We ran PET-OMat-S (machine-learned potential) on the (100) surface of Sr4PdPb in No. 31 (8.0 Å slab) and found that its specific surface energy is 0.3 J m⁻². We ran SevenNet-l3i5 (machine-learned potential) on the (100) surface of manganese aluminum boride MAB phase (5.8 Å slab) and found that its specific surface energy is 2.8 J m⁻². When the (100) surface of BaSrTiO4 in I4mm (7.9 Å film) is calculated with DFT (PBEsol), the specific surface energy is 0.9 J m⁻². We ran PET-OMat-S (machine-learned potential) on the (010) surface of AuAl in No. 11 (8.7 Å slab) and found that its specific surface energy is 1.0 J m⁻². When the (11-20) surface of InGaAlSb3 in No. 156 (8.9 Å slab) is calculated with DFT (PBEsol), the specific surface energy is 0.5 J m⁻². When the (010) surface of InGa2Sb3 in No. 44 (13.5 Å slab) is calculated with PBE+D3(BJ) (remark: doubtful: it includes the strain energy of another functional's geometry), the specific surface energy is 0.6 J m⁻². We ran DFT-LDA on the (001) surface of rutile magnesium fluoride (6.0 Å slab) and found that its specific surface energy is 1.2 J m⁻². When the (110) surface of Ni3Sn4 in No. 12 (11.4 Å slab) is calculated with r2SCAN meta-GGA, the specific surface energy is 1.2 J m⁻². We ran MACE-MPA-0 (machine-learned potential) on the (010) surface of MgZn2O3 in Imm2 (19.4 Å film) and found that its specific surface energy is 0.9 J m⁻². We ran PET-OMat-S (machine-learned potential) on the (010) surface of TiVSi2 in Cmmm (6.3 Å film) and found that its specific surface energy is 1.1 J m⁻². When the (001) surface of WMo2Si6 in No. 21 (6.6 Å slab) is calculated with SevenNet-0 (machine-learned potential), the specific surface energy is 1.1 J m⁻². We ran PBEsol+D3(BJ) on the (010) surface of Ag3In2BiO6 in No. 12 (10.2 Å slab) (remark: doubtful: it includes the strain energy of another functional's geometry) and found that its specific surface energy is 1.3 J m⁻². When the (110) surface of zinc-blende BeS in F-43m (10.3 Å film) is calculated with DFT (PBEsol) (remark: doubtful: it includes the strain energy of another functional's geometry), the specific surface energy is 0.8 J m⁻². When the (010) surface of VPtNi in No. 44 (3.7 Å slab) is calculated with SevenNet-0 (machine-learned potential), the specific surface energy is 2.3 J m⁻². We ran DFT (PBEsol) on the (11-20) surface of InAlPSb in No. 160 (6.3 Å slab) and found that its specific surface energy is 0.5 J m⁻². When the (110) surface of silicon diselenide (SiSe2) in No. 122 (10.0 Å slab) is calculated with PBE+D3 (remark: doubtful: it includes the strain energy of another functional's geometry), the specific surface energy is 0.6 J m⁻².